DFT results

Sr₃Ga₂O₆ [R3̄c, rhombohedral] | r²SCAN | G-modulus 53 GPa | Young's modulus 139 GPa
beta′-arsenic telluride [P2₁/m, monoclinic] | r2SCAN+rVV10 | formation enthalpy 0.01 eV per atom [lab value: As2Te3 (C2/m): formation enthalpy = -37.656 kJ/mol (298.15 K)]
D023 hafnium trialuminide(114) surface | r²SCAN (remark: on (114), next to Hf) | energy barrier for CH₄ dissociation from the molecularly adsorbed state (r²SCAN) 1.01 eV | ΔE‡_diss from CH₄(g) (r²SCAN) 0.836 eV | DFT-r2SCAN transition-state energy for bond cleavage in CH₄ 0.84 eV
La₂SbH₃ [C2/m, monoclinic] | r²SCAN | G-modulus 34 GPa | Young's modulus 87 GPa
Sr₂Te(101̄4) surface [R3̄m, rhombohedral] | r2SCAN+rVV10 | E_surf 0.40 J m-2
Bi2O2Te [I4/mmm], interstitial Na | the study of a defect (r2SCAN, against HSE06's band edges) | mid-gap defect formation energy in the most favourable chemical-potential limit 1.95 eV | interstitial E_f at E_F = E_g/2 (elemental chemical potential) 0.31 eV
LuSiB [P6̄m2, hexagonal] | GGA-PBEsol | B_0 144 GPa
Cu₆Ge [R3̄, rhombohedral] | r²SCAN | net magnetic moment μ 0.00 μB/atom
PdSbSe [P213] | r2SCAN+rVV10 | formation enthalpy -0.45 eV per atom
Be₁₆Te₇SeS₈ [I4̄, tetragonal] | r2SCANh | net magnetic moment μ 0.00 μB/atom
AuO [C2/m], interstitial Se | the study of a defect (r2SCAN+rVV10, against HSE06's band edges) | mid-gap defect formation energy in the most favourable chemical-potential limit 3.40 eV | interstitial E_f at E_F = E_g/2 (elemental chemical potential) 1.61 eV
Sc₂RuGa₈(113) surface [P4/mmm, tetragonal] | RPBE | ΔE_N (RPBE) -0.36 eV
beta-tin tetraborate | an optimally tuned hybrid with spin-orbit coupling | calculated band gap 6.19 eV
Sm₃Fe₂Ge₇ [Cmmm, orthorhombic] | r²SCAN | B_0 89 GPa
indium niobate (InNbO₄) [P2/c, monoclinic] | r2SCAN+rVV10 | net magnetic moment μ 0.00 μB/atom
BaTm2O4 [Cmcm], (131) surface | r²SCAN | E_surf 1.00 J m-2